Calculated properties

Within AM05, Sr substituting for Na in NaO3Cl (P213) (1 in 8) is found to have a cell spin magnetic moment of 0.999 μ_B and a largest atomic spin magnetic moment of 0.089 μ_B.
Within DFT-LDA, a neutral Sn interstitial (Sn$_{\mathrm{i}}$) in Pt2 S10 Sn3 (P$\bar{3}$m1) (45-atom cell) (remark: doubtful) is found to have a cell spin magnetic moment of 0.002 μ_B.
Re substituting for Cu in Cu2ZnSnS4 (I-42m) (1 in 8) was studied in DFT-LDA (remark: doubtful), where its cell spin magnetic moment equals 0.457 μ_B and its largest atomic spin magnetic moment equals 0.181 μ_B.
A neutral missing S atom (Va$_{\mathrm{S}}$) (site 1 of 3) in a sheet of Ag1 P2 S6 V1 (20-atom cell) was studied in HSE06 hybrid DFT (remark: not the ground state), where its cell spin magnetic moment equals 4 μ_B and its largest atomic spin magnetic moment equals 1.821 μ_B.
Within r2SCAN meta-GGA, a Zn-for-Ga substitution (Zn$_{\mathrm{Ga}}$) (next to 1 In, 1 S and 2 Se) in a sheet of ordered In$_{0.75}$Ga$_{0.25}$Se$_{0.75}$S$_{0.25}$ (1 in 4) is found to have a cell spin magnetic moment of 1 μ_B and a largest atomic spin magnetic moment of 0.132 μ_B.
A neutral missing Pt atom (V$_{\mathrm{Pt}}$) in Cs2 Pt1 S1 Se1 (Imm2) (35-atom cell) was studied in DFT (PBEsol) (remark: doubtful: the moment doesn't fit the electron count, so bands are partly filled on this k-mesh), where its cell spin magnetic moment equals 1.231 μ_B and its largest atomic spin magnetic moment equals 0.133 μ_B.
Within DFT (PBEsol), a neutral missing Zn atom (V$_{\mathrm{Zn}}$) (site 3 of 8) in ordered ZnSe$_{0.125}$Te$_{0.875}$ (P3m1) (48-atom cell) (remark: doubtful) is found to have a cell spin magnetic moment of 0.336 μ_B and a largest atomic spin magnetic moment of 0.049 μ_B.
A Ge-for-Mo substitution (Ge$_{\mathrm{Mo}}$) in BaMoO$_4$ (barium molybdate) (C2/c) (1 in 4) was studied in DFT (PBEsol), where its cell spin magnetic moment equals 2 μ_B and its largest atomic spin magnetic moment equals 0.395 μ_B.
Within r²SCAN+D3(BJ), As substituting for Te (next to 3 In) in AgIn5Te8 (P-42m) (1 in 16) is found to have a cell spin magnetic moment of 0.982 μ_B and a largest atomic spin magnetic moment of 0.095 μ_B.
Within DFT (PBEsol), a B-for-C substitution (B$_{\mathrm{C}}$) in Au1 C2 Cs1 (P4/mmm) (1 in 32) is found to have a cell spin magnetic moment of 1 μ_B and a largest atomic spin magnetic moment of 0.157 μ_B.
A Mo-for-Ti substitution (Mo$_{\mathrm{Ti}}$) in LiNbO3-type zinc metatitanate (R3c) (1 in 8) was studied in r2SCAN meta-GGA, where its cell spin magnetic moment equals 2 μ_B.
Sb substituting for Zn in MgZnS2 (P-4m2) (1 in 8) was studied in DFT (PBEsol), where its cell spin magnetic moment equals 1 μ_B and its largest atomic spin magnetic moment equals 0.267 μ_B.
A neutral Cl interstitial (Cl$_{\mathrm{i}}$) in Cl6 Li1 Pb1 Rb1 (P312) (27-atom cell) was studied in DFT (PBEsol), where its cell spin magnetic moment equals 1 μ_B and its largest atomic spin magnetic moment equals 0.205 μ_B.
A Fe-for-Ni substitution (Fe$_{\mathrm{Ni}}$) in Co2 Ni1 Rb2 S4 (Fmmm) (1 in 4) was studied in r²SCANh, where its cell spin magnetic moment equals 10 μ_B.
A neutral missing Fr atom (V$_{\mathrm{Fr}}$) in Fr1 O2 Y1 (P6$_3$/mmc) (32-atom cell) was studied in RS-DDH (remark: doubtful), where its cell spin magnetic moment equals 0.500 μ_B and its largest atomic spin magnetic moment equals 0.047 μ_B.
A Sr-for-La substitution (Sr$_{\mathrm{La}}$) (site 1 of 2) in bixbyite lanthana (1 in 16) was studied in DFT (PBEsol) (remark: doubtful), where its cell spin magnetic moment equals 0.351 μ_B and its largest atomic spin magnetic moment equals 0.027 μ_B.